When the (101̄1) AlB2-type magnesium diboride surface (slab thickness = 6.3 Å) is calculated with HSEsol (remark: doubtful: it includes the strain energy of another functional's geometry), the surface energy per unit area is 2.20 J/m^2.
We ran r2SCAN+SOC on the (110) surface of Ti4Mo3 (C2/m) (8.0 Å film) (remark: doubtful: it includes the strain energy of another functional's geometry) and found that its surface energy per unit area is 2.35 J/m^2.
When the (0001) tricopper germanide surface (No. 194) (slab thickness = 12.5 Å) is calculated with HSE12s (remark: doubtful: it includes the strain energy of another functional's geometry), the surface energy per unit area is 0.90 J/m^2.
When the (112̄0) lead hafnium oxide surface (No. 148) (slab thickness = 5.6 Å) is calculated with vdW-DF2 (remark: doubtful: it includes the strain energy of another functional's geometry), the surface energy per unit area is 0.86 J/m^2.
When the (110) BaPdS₂ surface (No. 63) (slab thickness = 5.7 Å) is calculated with HSEsol (remark: doubtful: it includes the strain energy of another functional's geometry), the surface energy per unit area is 0.40 J/m^2.
When the (110) AuCu surface (No. 141) (slab thickness = 12.0 Å) is calculated with HSE (remark: doubtful: it includes the strain energy of another functional's geometry), the surface energy per unit area is 1.18 J/m^2.
When the (010) La₅AuSn₂ surface (No. 55) (slab thickness = 12.8 Å) is calculated with WC (remark: doubtful: it includes the strain energy of another functional's geometry), the surface energy per unit area is 1.06 J/m^2.
When the (110) Hf₂Pt₂GaBi surface (No. 122) (slab thickness = 8.9 Å) is calculated with MS1 (remark: doubtful: it includes the strain energy of another functional's geometry), the surface energy per unit area is 1.72 J/m^2.
We ran MACE-MPA-0 (machine-learned potential) on the (0001) corundum-type gallium sesquioxide surface (slab thickness = 9.0 Å) and found that its surface energy per unit area is 0.98 J/m^2.
We ran GGA-PBEsol on the (110) Ta₂MoCo surface (No. 123) (slab thickness = 4.5 Å) and found that its surface energy per unit area is 2.60 J/m^2.
We ran optB88-vdW on the (100) PtNi₂Ga surface (No. 119) (slab thickness = 7.5 Å) (remark: doubtful: it includes the strain energy of another functional's geometry) and found that its surface energy per unit area is 2.09 J/m^2.
When the (001) surface of Ta4Nb (I4/m) (6.6 Å film) is calculated with HSE (remark: doubtful: it includes the strain energy of another functional's geometry), the surface energy per unit area is 2.84 J/m^2.
When the (110) surface of K3BAs2 (C2/c) (19.0 Å film) is calculated with HSE, the surface energy per unit area is 0.22 J/m^2.
We ran r²SCAN on the (100) surface of Ca2Al3 (Fdd2) (5.1 Å film) and found that its surface energy per unit area is 0.88 J/m^2.
When the (112̄0) ZrNbRuC surface (No. 187) (slab thickness = 7.8 Å) is calculated with MACE-MPA-0 (machine-learned potential), the surface energy per unit area is 2.00 J/m^2.
We ran r²SCAN on the (100) Sr₄PbS₅ surface (No. 139) (slab thickness = 4.2 Å) and found that its surface energy per unit area is 0.68 J/m^2.
We ran r2SCAN+SOC on the (100) PtSn₂ surface (No. 14) (slab thickness = 12.1 Å) (remark: doubtful: it includes the strain energy of another functional's geometry) and found that its surface energy per unit area is 0.86 J/m^2.
When the (100) Mn₂Hg₅ surface (No. 127) (slab thickness = 14.6 Å) is calculated with r2SCAN+rVV10 (remark: doubtful: it includes the strain energy of another functional's geometry), the surface energy per unit area is 0.76 J/m^2.
We ran optB88-vdW on the (101) Ba₅AgZn₄ surface (No. 123) (slab thickness = 11.8 Å) (remark: doubtful: it includes the strain energy of another functional's geometry) and found that its surface energy per unit area is 0.97 J/m^2.
We ran GGA-PBEsol on the (010) Hg₄ZnSe₄Te surface (No. 44) (slab thickness = 8.7 Å) and found that its surface energy per unit area is 0.22 J/m^2.
We ran r²SCAN on the (100) TaMo₂Si₆ surface (No. 12) (slab thickness = 17.8 Å) and found that its surface energy per unit area is 2.44 J/m^2.
We ran SevenNet-0 (machine-learned potential) on the (001) diindium trioxide surface (No. 12) (slab thickness = 6.6 Å) and found that its surface energy per unit area is 0.66 J/m^2.
We ran r2SCAN+rVV10 on the (112̄0) AgMnSe₂ surface (No. 164) (slab thickness = 7.5 Å) and found that its surface energy per unit area is 0.65 J/m^2.
When the (110) surface of La3Ni3Ge2 (Cmcm) (7.8 Å film) is calculated with HSE (remark: doubtful: it includes the strain energy of another functional's geometry), the surface energy per unit area is 1.09 J/m^2.